DFT results

Task: estimate the r2SCAN result for V_O + S near the interface of a-HfO2 on a-In3GaZn2O8 (a-HfO2 side of interface 1, d = 0.1 Å) (remark: one site in one model; a metastable level in HSE06; the glass itself may hold the carrier; the same calculation in HSE06 missed its lab check).
Answer: E_t − E_v (+1/0), a-In3GaZn2O8 0.15 eV

Q: What does r2SCAN give for Mg on In's site with added H near the interface of amorphous Al2O3 on amorphous In3GaZn2O8 (2.4 Å into the amorphous In3GaZn2O8 from interface 1) (remark: one site in one model; one charge is only metastable; the glass itself may hold the carrier; the same calculation in HSE06 missed its lab check)?
A: The E_t − E_v (+1/0), a-In3GaZn2O8 is -0.28 eV.